DFT (LDA) run on F5 Li2 O1 Sb1 in P3_1, trigonal (remark: doubtful) finished: hole mass (harmonic mean over directions) = 4.968 m_e